{"compound": "α-tin monoxide", "system": "Y incorporated on the Sn sublattice, charge +1, atom: Sn with 4 O at 2.18 to 2.22 Å, 3.8 Å from the defect", "method": "HSE06 ΔSCF on r²SCAN geometries", "remark": "such values missed their lab check, which had only other elements", "Sn 3d BE shift vs. pristine crystal [eV]": 0.32}
{"compound": "CuAu-I ordered InGaAs2", "space_group": "P-4m2", "system": "Sn on In's site next to interstitial H, In and Ga in alternate (001) planes (the real alloy is mostly random), charge 0, atom: Sn with 1 H at 1.83 Å and 4 As at 2.61 to 2.88 Å, part of the defect", "method": "PBEsol ΔSCF on r²SCAN geometries", "remark": "such values missed their lab check, which had only other elements; one k-point can split like atoms by about 0.3 eV", "Sn 3d binding energy minus that of tin substituting for indium in charge state +1 [eV]": -0.63}